DFT results

Task: estimate the r²SCAN result for SrRh2Zn3 (space group Cmcm, orthorhombic).
Answer: Vzz at the Sr nucleus -7.17 ×10²¹ V/m², asymmetry parameter η of the Sr EFG tensor 0.69, magnitude of CQ(Sr) 52.9 MHz, maximum strontium nuclear quadrupole resonance (NQR) frequency 8.47 MHz, Vzz at the Rh nucleus -12.9 ×10²¹ V/m² and asymmetry parameter η of the Rh EFG tensor 0.14

Q: What does HSE give for AgNiBr6 (space group P-1, triclinic)?
A: The calculated bandgap energy is 0.45 eV.

Q: What does r²SCAN give for Y2Sc3Ni2 (space group C2/m, monoclinic)?
A: The rigidity modulus is 24.2 GPa, the elastic modulus is 63.9 GPa, the Poisson's ratio ν is 0.32, the D_calc is 4.60 g/cm³, the bulk modulus −V(∂P/∂V) is 58.3 GPa and the universal anisotropic index is 0.30.

Q: What does r²SCAN+rVV10 give for Cs3InP2 (space group P-1, triclinic)?
A: The electron effective mass m* is 0.36 m₀.

Q: What does r²SCAN give for Mn2Ni9Sb (space group P4/mmm, tetragonal)?
A: The heat of formation is -0.16 eV/atom.

Task: estimate the r²SCAN result for Sr2Pd5As4 (space group Fmmm, orthorhombic).
Answer: ε1 at 633 nm -0.57 and imaginary part of the dielectric constant at a wavelength of 633 nm 14

Task: estimate the r²SCAN result for SrY3Ru (space group Pmma, orthorhombic).
Answer: Sr 4d PDOS at EF (states/eV/Sr atom) 0.78, Y 4d PDOS at EF (states/eV/Y atom) 0.75 and Ru 4d PDOS at EF (states/eV/Ru atom) 0.21

Q: What does r²SCAN give for ScTiCu4ZnGa (space group P4/mmm, tetragonal)?
A: The average QTAIM atomic volume of Sc is 10.3 Å3, the average QTAIM atomic volume of Ti is 10.2 Å3, the average QTAIM atomic volume of Cu is 15.0 Å3, the average QTAIM atomic volume of Zn is 14.8 Å3 and the average QTAIM atomic volume of Ga is 14.7 Å3.